Computed values

DFT (PBE) run on orthorhombic AuCuSn₂ (001) surface in Pnnm, film thickness 6.5 Å finished: electron work function = 4.44 eV
r2SCAN meta-GGA run on orthorhombic WMoTe₄ in Pmn2₁, free-standing 2D crystal, 1 monolayer finished: electron work function = 4.49 eV
DFT-LDA run on trigonal SiTe₂ (silicon ditelluride) in P-3m1, free-standing 2D crystal, 5L finished: electron work function = 5.03 eV
DFT (PBEsol) run on Cu (copper), (110) thin film, ca. 9 Å thick, outermost copper exchanged for nickel finished: electron work function = 4.68 eV
DFT (PBE) run on NbCoTe2 in P21/c, sheet, 1 layer finished: electron work function = 4.35 eV
DFT (PBEsol) run on cubic Ni₃Ga (111) surface in Pm-3m, film thickness 8.1 Å finished: electron work function = 4.92 eV
SCAN run on TaC, (001) film, about 9 Å thick finished: electron work function = 3.49 eV
DFT-LDA run on SnSe (tin selenide), (110) thin film, ca. 11 Å thick, outermost selenium exchanged for tellurium (remark: doubtful: the k-mesh, or the interpolation on it, may be too coarse) finished: electron work function = 4.57 eV
r2SCAN meta-GGA run on L12 PtAu₃ (111) surface, film thickness 4.7 Å finished: electron work function = 5.53 eV
r2SCAN meta-GGA run on orthorhombic W₃MoSi₈ (010) surface in Immm, film thickness 11.8 Å finished: electron work function = 4.61 eV
DFT (PBEsol) run on Y5Ru2 in C2/c, (001) surface, 10.7 Å film finished: electron work function = 3.33 eV
revPBE run on monoclinic TiVSi₄ (001) surface in P2/c, film thickness 6.1 Å finished: electron work function = 4.06 eV
r2SCAN meta-GGA run on trigonal AgAl (10-10) surface in P-3m1, film thickness 10.3 Å finished: electron work function = 4.39 eV
rev-vdW-DF2 run on 3R-niobium disulfide, free-standing 2D crystal, 3L finished: electron work function = 6.31 eV
revPBE run on NiPt in R-3m, (11-20) surface, 6.7 Å film finished: electron work function = 4.27 eV
r2SCAN+rVV10 run on monoclinic CoNiSi₄ (100) surface in C2/m, film thickness 6.2 Å finished: electron work function = 5.21 eV
DFT (PBE) run on hexagonal CaGa₂ (11-20) surface in P6₃/mmc, film thickness 9.0 Å finished: electron work function = 3.77 eV
DFT (PBEsol) run on PtNiSi2 in Pmn21, (100) surface, 14.0 Å film finished: electron work function = 4.91 eV
DFT (PBEsol) run on triclinic MgAl₄ (010) surface in P-1, film thickness 18.8 Å finished: electron work function = 4.15 eV
DFT-LDA run on CrAs (chromium arsenide), (010) thin film, ca. 7 Å thick, outermost arsenic exchanged for phosphorus finished: electron work function = 4.83 eV
PBE+D3(BJ) run on monoclinic HfSnS₂Se₂ in P2/m, free-standing 2D crystal, 1 monolayer finished: electron work function = 5.88 eV
DFT-LDA run on NiAg3, (111) film, about 9 Å thick, with Pt for the outermost Ag finished: electron work function = 5.93 eV
DFT (PBE) run on Ni₃Fe, (111) thin film, thickness ≈ 10 Å finished: electron work function = 5.02 eV
DFT (PBEsol) run on orthorhombic TaW₂Mo₃ (010) surface in Cmm2, film thickness 9.0 Å finished: electron work function = 4.79 eV
PW91 run on MnZnTe2, (10-10) film, about 11 Å thick, with S for the outermost Te finished: electron work function = 5.23 eV
DFT (PBE) run on L12 Pd₃Au (111) surface, film thickness 9.1 Å finished: electron work function = 5.33 eV
DFT-LDA run on cubic Fe (iron) in Fm-3m, (111) slab, film thickness 3.9 Å (remark: doubtful) finished: electron work function = 5.41 eV; vs experiment: Fe (bcc, Im-3m): work function = 4.81 eV (single crystal, (111) face, photoemission)
DFT (PBEsol) run on monoclinic HfTi₂NbN₄ (010) surface in C2/m, film thickness 7.6 Å finished: electron work function = 3.30 eV
DFT (PBE) run on hexagonal AgIn (11-20) surface in P-6m2, film thickness 6.5 Å finished: electron work function = 4.07 eV
r2SCAN+rVV10 run on tetragonal MnFeNi (110) surface in I4mm, film thickness 5.2 Å finished: electron work function = 4.42 eV
DFT (PBE) run on trigonal SiC (silicon carbide) in P3m1, (11-20) slab, film thickness 6.2 Å (remark: doubtful) finished: electron work function = 4.79 eV; vs experiment: SiC (phase not stated): work function = 4.4 eV
RPBE run on C40 NbSi2 in P6422, (0001) surface, 11.0 Å film finished: electron work function = 3.96 eV; vs experiment: NbSi2 (P6222): work function = 4.18 eV (298 K)